First-principles data

PBE predicts that EuPt3In (R-3m) has a ΔHf of -0.70 eV/atom.
r²SCAN+D3 predicts that GdBi3O4Cl4 (Pmm2) has a ΔHf of -1.98 eV/atom.
r²SCAN gives Ti3TlH3 (Pm-3n) a ΔHf of -0.38 eV/atom.
r²SCAN gives CoMnO2(OH)2 (Pm) a ΔHf of -1.43 eV/atom.
r²SCAN gives BaZn2Sn2 (P4/nmm) a ΔHf of -0.47 eV/atom.
HSE06 predicts that Ac3AlO6 (Cmc21) has a ΔHf of -3.40 eV/atom.
PBE predicts that Cs2CrSe2 (Ibam) has a ΔHf of -0.82 eV/atom.
r²SCAN gives Na5Ag3F8 (R-3m) a ΔHf of -2.26 eV/atom.
r²SCAN+rVV10 gives BaSbAs (Cmcm) a ΔHf of -0.94 eV/atom.
r²SCAN gives BaMgMnN2 (P4/nmm) a ΔHf of -0.71 eV/atom.
r²SCAN predicts that Cs2Pd3TlS2 (P-3m1) has a ΔHf of -0.65 eV/atom.
r²SCAN predicts that KCoO2 (I-42d) has a ΔHf of -1.46 eV/atom.